First-principles data

With LC-ωPBE-D3(BJ)/SMD//B3LYP-D4 with no outer waters, we obtain for the ligand exchange [VO(H2O)5]²⁺ + C5H7O2⁻ ⇄ [VO(C5H7O2)(H2O)3]⁺ + 2 H2O in aqueous medium (ligand, in any protonation state: acetylacetonate) (remark: the same calculation in ωB97M-V/SMD missed its lab check; the method's mean absolute error on like measurements is 10.4 log units) a base-10 logarithm of the binding constant K at 25 °C of 23.5.

With ωB97M-V/C-PCM//B3LYP-D4 with no outer waters, we obtain for the formation of [In(C2H4NO2)3] and 2 H2O from [In(C2H4NO2)2(H2O)2]⁺ and C2H4NO2⁻ in aqueous solution (ligand, in any protonation state: glycinate) (remark: the same calculation in ωB97M-V/SMD missed its lab check) a base-10 logarithm of the binding constant K at 25 °C of 20.5.

Calculations on [Fe(H2O)6]³⁺(aq) + C7H4O3²⁻(aq) ⇌ [Fe(C7H4O3)(H2O)4]⁺(aq) + 2 H2O (ligand, in any protonation state: salicylate) with ωB97M-V/SMD//B3LYP-D4 with 12 explicit outer waters (remark: this method missed its lab check; the method's mean absolute error on like measurements is 2.5 log units) yield a base-10 logarithm of the binding constant K at 25 °C of 18.0 and a standard reaction Gibbs energy at 25 °C of -102.9 kJ mol⁻¹.

With ωB97M-V/SMD//B3LYP-D4 with no outer waters, we obtain for the ligand exchange [Co(H2O)6]²⁺ + C5H7NO4²⁻ ⇄ [Co(C5H7NO4)(H2O)3]⁰ + 3 H2O in aqueous medium (ligand, in any protonation state: L-glutamate) (remark: this method missed its lab check; the method's mean absolute error on like measurements is 9.3 log units) a base-10 logarithm of the binding constant K at 25 °C of 20.3 and a standard reaction Gibbs energy at 25 °C of -116.0 kJ mol⁻¹.

With ωB97M-V/SMD//B3LYP-D4 with 12 explicit outer waters, we obtain for the binding of NO3⁻ to [Pt(NO3)(H2O)3]⁺ in water to form [Pt(NO3)2(H2O)2] and H2O (ligand, in any protonation state: nitrate) (remark: this method missed its lab check; the method's mean absolute error on like measurements is 2.5 log units) a base-10 logarithm of the binding constant K at 25 °C of -2.4 and a standard reaction Gibbs energy at 25 °C of 13.8 kJ mol⁻¹.

Calculations on [Au(NH2OH)(H2O)]⁺(aq) + NH2OH(aq) ⇌ [Au(NH2OH)2]⁺(aq) + H2O (ligand, in any protonation state: hydroxylamine) with PBE0-D3(BJ)/SMD//B3LYP-D4 with 12 explicit outer waters (remark: the same calculation in ωB97M-V/SMD missed its lab check; the method's mean absolute error on like measurements is 3.3 log units) yield a base-10 logarithm of the binding constant K at 25 °C of 8.4.

Calculations on [Co(H2O)6]²⁺ + C8H4O4²⁻ = [Co(C8H4O4)(H2O)5] + H2O (aqueous) (ligand, in any protonation state: phthalate) with ωB97M-V/SMD//B3LYP-D4 with no outer waters (remark: this method missed its lab check; the method's mean absolute error on like measurements is 9.3 log units) yield a base-10 logarithm of the binding constant K at 25 °C of 11.7 and a standard reaction Gibbs energy at 25 °C of -66.9 kJ mol⁻¹.

With r²SCAN-D4/SMD//B3LYP-D4 with no outer waters, we obtain for the aqueous-phase ligand exchange [VO(H2O)5]²⁺ + NO3⁻ → [VO(NO3)(H2O)4]⁺ + H2O (ligand, in any protonation state: nitrate) (remark: the same calculation in ωB97M-V/SMD missed its lab check; the method's mean absolute error on like measurements is 10.1 log units) a base-10 logarithm of the binding constant K at 25 °C of 4.2.

Calculations on [Ti(H2O)6]³⁺(aq) + C3H2O4²⁻(aq) ⇌ [Ti(C3H2O4)(H2O)4]⁺(aq) + 2 H2O (ligand, in any protonation state: malonate) with ωB97M-V/SMD//B3LYP-D4 with no outer waters (remark: this method missed its lab check; the method's mean absolute error on like measurements is 9.3 log units) yield a base-10 logarithm of the binding constant K at 25 °C of 24.7 and a standard reaction Gibbs energy at 25 °C of -141.0 kJ mol⁻¹.

Calculations on [Rh(H2O)6]^3+ + NH3 <=> [Rh(NH3)(H2O)5]^3+ + H2O (aqueous) with ωB97M-V/SMD//B3LYP-D4 with 12 explicit outer waters (remark: this method missed its lab check; the method's mean absolute error on like measurements is 2.5 log units) yield a base-10 logarithm of the binding constant K at 25 °C of 12.0 and a standard reaction Gibbs energy at 25 °C of -68.5 kJ mol⁻¹.

Calculations on the formation of [Fe(C6H19N4)(OH)(H2O)2]³⁺ from [Fe(H2O)6]³⁺ and C6H18N4 in aqueous solution with release of 3 H2O (ligand, in any protonation state: triethylenetetramine) with PBE0-D3(BJ)/SMD//B3LYP-D4 with 12 explicit outer waters (remark: the same calculation in ωB97M-V/SMD missed its lab check; the method's mean absolute error on like measurements is 3.3 log units) yield a base-10 logarithm of the binding constant K at 25 °C of 23.1.

With ωB97M-V/SMD//B3LYP-D4 with no outer waters, we obtain for the ligand exchange [Cu(H2O)6]²⁺ + C9H6NO⁻ ⇄ [Cu(C9H6NO)(H2O)4]⁺ + 2 H2O in aqueous medium (ligand, in any protonation state: 8-hydroxyquinolinate) (remark: this method missed its lab check; the method's mean absolute error on like measurements is 9.3 log units) a base-10 logarithm of the binding constant K at 25 °C of 22.6 and a standard reaction Gibbs energy at 25 °C of -128.8 kJ mol⁻¹.